Relaxed structures from a DFT study of CH2OH adsorbed on Ir(100)

They can include metastable forms and reference structures, such as a clean host or a free molecule. Learned potentials proposed many of the starting structures, and made any amorphous part.

A slab (CH3Ir80O), relaxed in rev-vdW-DF2 with the first 48 atoms held:
85
Lattice="10.9144 0 0 0 10.9144 0 0 0 25" pbc="T T F"
Ir 0 0 6
Ir 2.729 0 6
Ir 5.457 0 6
Ir 8.186 0 6
Ir 0 2.729 6
Ir 2.729 2.729 6
Ir 5.457 2.729 6
Ir 8.186 2.729 6
Ir 0 5.457 6
Ir 2.729 5.457 6
Ir 5.457 5.457 6
Ir 8.186 5.457 6
Ir 0 8.186 6
Ir 2.729 8.186 6
Ir 5.457 8.186 6
Ir 8.186 8.186 6
Ir 1.364 1.364 7.929
Ir 4.093 1.364 7.929
Ir 6.822 1.364 7.929
Ir 9.55 1.364 7.929
Ir 1.364 4.093 7.929
Ir 4.093 4.093 7.929
Ir 6.822 4.093 7.929
Ir 9.55 4.093 7.929
Ir 1.364 6.822 7.929
Ir 4.093 6.822 7.929
Ir 6.822 6.822 7.929
Ir 9.55 6.822 7.929
Ir 1.364 9.55 7.929
Ir 4.093 9.55 7.929
Ir 6.822 9.55 7.929
Ir 9.55 9.55 7.929
Ir 0 0 9.859
Ir 2.729 0 9.859
Ir 5.457 0 9.859
Ir 8.186 0 9.859
Ir 0 2.729 9.859
Ir 2.729 2.729 9.859
Ir 5.457 2.729 9.859
Ir 8.186 2.729 9.859
Ir 0 5.457 9.859
Ir 2.729 5.457 9.859
Ir 5.457 5.457 9.859
Ir 8.186 5.457 9.859
Ir 0 8.186 9.859
Ir 2.729 8.186 9.859
Ir 5.457 8.186 9.859
Ir 8.186 8.186 9.859
Ir 9.534 1.346 11.84
Ir 1.36 1.37 11.812
Ir 4.09 1.374 11.809
Ir 6.829 1.353 11.833
Ir 1.365 4.093 11.817
Ir 4.092 4.095 11.818
Ir 6.821 4.095 11.819
Ir 9.55 4.091 11.817
Ir 1.365 6.819 11.815
Ir 4.093 6.818 11.815
Ir 6.826 6.826 11.831
Ir 9.549 6.822 11.826
Ir 9.549 9.547 11.829
Ir 1.365 9.551 11.813
Ir 4.091 9.55 11.812
Ir 6.821 9.551 11.83
Ir 0.022 0.001 13.637
Ir 2.728 0.003 13.633
Ir 5.433 0.004 13.629
Ir 0.001 2.73 13.641
Ir 2.728 2.729 13.638
Ir 5.454 2.729 13.641
Ir 8.186 2.749 13.642
Ir 0.003 5.455 13.639
Ir 2.728 5.458 13.638
Ir 5.455 5.458 13.64
Ir 8.187 5.454 13.644
Ir 0.018 8.185 13.632
Ir 2.73 8.185 13.636
Ir 5.442 8.191 13.634
Ir 8.195 0.035 13.709
Ir 8.187 8.183 13.709
C 8.173 8.747 15.718
O 7.964 10.195 15.818
H 6.996 10.353 15.91
H 9.16 8.566 16.16
H 7.381 8.23 16.276

A slab (CH3Ir80O), relaxed in rev-vdW-DF2 with the first 48 atoms held:
85
Lattice="10.9144 0 0 0 10.9144 0 0 0 25" pbc="T T F"
Ir 0 0 6
Ir 2.729 0 6
Ir 5.457 0 6
Ir 8.186 0 6
Ir 0 2.729 6
Ir 2.729 2.729 6
Ir 5.457 2.729 6
Ir 8.186 2.729 6
Ir 0 5.457 6
Ir 2.729 5.457 6
Ir 5.457 5.457 6
Ir 8.186 5.457 6
Ir 0 8.186 6
Ir 2.729 8.186 6
Ir 5.457 8.186 6
Ir 8.186 8.186 6
Ir 1.364 1.364 7.929
Ir 4.093 1.364 7.929
Ir 6.822 1.364 7.929
Ir 9.55 1.364 7.929
Ir 1.364 4.093 7.929
Ir 4.093 4.093 7.929
Ir 6.822 4.093 7.929
Ir 9.55 4.093 7.929
Ir 1.364 6.822 7.929
Ir 4.093 6.822 7.929
Ir 6.822 6.822 7.929
Ir 9.55 6.822 7.929
Ir 1.364 9.55 7.929
Ir 4.093 9.55 7.929
Ir 6.822 9.55 7.929
Ir 9.55 9.55 7.929
Ir 0 0 9.859
Ir 2.729 0 9.859
Ir 5.457 0 9.859
Ir 8.186 0 9.859
Ir 0 2.729 9.859
Ir 2.729 2.729 9.859
Ir 5.457 2.729 9.859
Ir 8.186 2.729 9.859
Ir 0 5.457 9.859
Ir 2.729 5.457 9.859
Ir 5.457 5.457 9.859
Ir 8.186 5.457 9.859
Ir 0 8.186 9.859
Ir 2.729 8.186 9.859
Ir 5.457 8.186 9.859
Ir 8.186 8.186 9.859
Ir 1.367 1.366 11.829
Ir 4.09 1.36 11.825
Ir 6.822 1.367 11.83
Ir 9.553 1.368 11.832
Ir 1.364 4.094 11.824
Ir 4.09 4.096 11.831
Ir 6.825 4.093 11.826
Ir 9.553 4.088 11.831
Ir 1.363 6.82 11.808
Ir 4.094 6.822 11.809
Ir 6.824 6.818 11.814
Ir 9.549 6.82 11.815
Ir 1.359 9.549 11.805
Ir 6.828 9.549 11.81
Ir 4.095 9.551 11.81
Ir 9.55 9.553 11.815
Ir 2.722 5.493 13.638
Ir 5.467 5.482 13.638
Ir 8.187 5.459 13.64
Ir 10.913 5.474 13.639
Ir 0.003 8.186 13.634
Ir 2.728 8.188 13.631
Ir 5.457 8.188 13.633
Ir 8.185 8.186 13.636
Ir 0 10.897 13.639
Ir 2.727 10.883 13.634
Ir 5.462 10.893 13.632
Ir 8.185 10.912 13.64
Ir 0.001 2.73 13.666
Ir 5.433 2.726 13.698
Ir 8.18 2.729 13.652
Ir 2.764 2.727 13.761
H 1.344 2.735 14.866
C 4.148 2.723 15.34
H 4.168 1.792 15.926
O 4.166 3.843 16.142
H 4.264 3.584 17.079

A slab (CH3Ir80O), relaxed in rev-vdW-DF2 with the first 48 atoms held:
85
Lattice="10.9144 0 0 0 10.9144 0 0 0 25" pbc="T T F"
Ir 0 0 6
Ir 2.729 0 6
Ir 5.457 0 6
Ir 8.186 0 6
Ir 0 2.729 6
Ir 2.729 2.729 6
Ir 5.457 2.729 6
Ir 8.186 2.729 6
Ir 0 5.457 6
Ir 2.729 5.457 6
Ir 5.457 5.457 6
Ir 8.186 5.457 6
Ir 0 8.186 6
Ir 2.729 8.186 6
Ir 5.457 8.186 6
Ir 8.186 8.186 6
Ir 1.364 1.364 7.929
Ir 4.093 1.364 7.929
Ir 6.822 1.364 7.929
Ir 9.55 1.364 7.929
Ir 1.364 4.093 7.929
Ir 4.093 4.093 7.929
Ir 6.822 4.093 7.929
Ir 9.55 4.093 7.929
Ir 1.364 6.822 7.929
Ir 4.093 6.822 7.929
Ir 6.822 6.822 7.929
Ir 9.55 6.822 7.929
Ir 1.364 9.55 7.929
Ir 4.093 9.55 7.929
Ir 6.822 9.55 7.929
Ir 9.55 9.55 7.929
Ir 0 0 9.859
Ir 2.729 0 9.859
Ir 5.457 0 9.859
Ir 8.186 0 9.859
Ir 0 2.729 9.859
Ir 2.729 2.729 9.859
Ir 5.457 2.729 9.859
Ir 8.186 2.729 9.859
Ir 0 5.457 9.859
Ir 2.729 5.457 9.859
Ir 5.457 5.457 9.859
Ir 8.186 5.457 9.859
Ir 0 8.186 9.859
Ir 2.729 8.186 9.859
Ir 5.457 8.186 9.859
Ir 8.186 8.186 9.859
Ir 1.364 1.366 11.817
Ir 4.094 1.364 11.817
Ir 6.821 1.362 11.818
Ir 9.549 1.362 11.819
Ir 1.349 4.111 11.84
Ir 4.089 4.087 11.812
Ir 6.818 4.083 11.809
Ir 9.558 4.104 11.833
Ir 1.363 6.825 11.829
Ir 4.094 6.821 11.813
Ir 6.82 6.821 11.812
Ir 9.55 6.821 11.83
Ir 1.363 9.55 11.826
Ir 9.555 9.545 11.832
Ir 4.094 9.553 11.814
Ir 6.822 9.554 11.815
Ir 0.001 0.003 13.644
Ir 2.732 0.002 13.639
Ir 5.457 -0.001 13.638
Ir 8.183 -0.001 13.64
Ir 0 2.708 13.642
Ir 2.73 2.728 13.641
Ir 5.456 2.728 13.638
Ir 8.183 2.728 13.641
Ir 2.751 5.457 13.637
Ir 5.457 5.455 13.633
Ir 8.162 5.453 13.629
Ir 2.746 8.187 13.632
Ir 5.458 8.186 13.636
Ir 8.171 8.18 13.634
Ir 0.009 5.423 13.709
Ir 0.001 8.188 13.709
C 10.903 7.625 15.718
O 10.687 6.177 15.817
H 9.717 6.023 15.903
H 0.978 7.8 16.158
H 10.115 8.145 16.278
